Simulation summary

amorphous In-Zn-O with In:Zn = 1:2, Zn atom (bonded to 4 O; to 5 O without the defect; 3.26 Å from the defect) at an O vacancy (charge +2; the missing O was bonded to 2 In and 2 Zn; nearest metals In at 2.4 Å, In at 2.4 Å, Zn at 2.5 Å, Zn at 2.5 Å and Zn at 2.8 Å) by HSE06 on r2SCAN geometries (remark: such values missed their lab check; a learned potential made the glass; includes a lasting rearrangement of the glass) -> quadrupole coupling C_Q of ⁶⁷Zn 14.6 MHz
α-PbO2-type TiO2 with 1 Dy for Ti and 1 Ta for Ti in 16 formula units, lowest arrangement found, stress-free by PBEsol (remark: the same calculation in r2SCAN+rVV10 missed its lab check; the rutile cell can't hold a distortion that may lower it; these methods wrongly put other TiO2 phases below rutile; the α-PbO2-type cell's phonons weren't tested) -> energy relative to the rutile phase -45.6 meV per formula unit
diamond (C), complex formed by a sulfur substitutional and a magnesium substitutional, in its lowest form at each charge by HSE06 (remark: the spin is unsure) -> change in formation energy at a hydrostatic volume change of -1.5% (charge +2, Fermi level at the valence band top) 732 meV, change in formation energy at a hydrostatic volume change of +1.5% (charge +2, Fermi level at the valence band top) -720 meV, change in formation energy at -2% biaxial strain in the (001) plane in the most favourable orientation (charge +2, Fermi level at the valence band top) 1948 meV, change in formation energy at +2% biaxial strain in the (001) plane in the most favourable orientation (charge +2, Fermi level at the valence band top) -1256 meV, change in formation energy at -1% strain under uniaxial stress along [110] in the most favourable orientation (charge +2, Fermi level at the valence band top) 419 meV, change in formation energy at +1% strain under uniaxial stress along [110] in the most favourable orientation (charge +2, Fermi level at the valence band top) -397 meV
interstitial H in amorphous In-W-Zn oxide (In:W:Zn = 3:1:2), 155-atom sample no. 4, Fermi level at the conduction band minimum, against ½H2 by DD-PBE0 (remark: a learned potential made the glass; not checked against measurements; includes a lasting rearrangement of the glass) -> formation energy at the most stable site (charge -1, as a hydroxyl beside two trapped electrons) -0.84 eV
the reaction Ru(MeCp)2* → Ru(cyclo[C(CH2)CHCHCHCH])(MeCp)* + H* on Ru(0001) precovered with 7.5 O per nm², 1.59 nm² cell by RPBE//rev-vdW-DF2 (remark: the barrier may be too high, as the path starts above the reactants' lowest state) -> energy of the transition state less that on the clean surface, both relative to the gas 0.45 eV
amorphous In-Zn-O with In:Zn = 2:1, 48 In atoms, defect-free, quenched sample 6 by r²SCAN (remark: not checked against measurements; a learned potential made the glass) -> mean initial-state In 1s binding-energy shift (of the 18 bonded to 5 O, relative to the mean of all) 0.03 eV, mean initial-state In 1s binding-energy shift (of the 28 bonded to 6 O, relative to the mean of all) -0.03 eV
amorphous SiO2 with 4.1 OH/nm², gain peak (mostly the bend of OH bonded to Si) in the infrared difference spectrum (after less before, reacting groups only, field normal to the surface, 20 cm-1 line width) of the step O-H* + SiMe3(OMe) → O-SiMe2(OMe)* + CH4, 1.5 nm² cell by r2SCAN+rVV10 (remark: not checked against measurements; one small patch, and a learned potential made the glass; the product may have lower forms) -> infrared intensity gained (per cell, as that of one line of the same height) 55 km/mol
the transition state of the gas-phase protolysis Sc(Me-amd)Cp2 + N2H4 → Sc(Me-amd)(NH2NH)Cp + CpH, singlet path; Me-amd: N,N'-dimethylacetamidinate by ωB97X-D3(BJ) -> Sc-C distance (breaking bond) 2.90 Å, Sc-C Mayer bond order (breaking bond) 0.39, H-N distance (breaking bond) 1.48 Å, H-N Mayer bond order (breaking bond) 0.25, Sc-N distance (forming bond) 2.12 Å, Sc-N Mayer bond order (forming bond) 1.05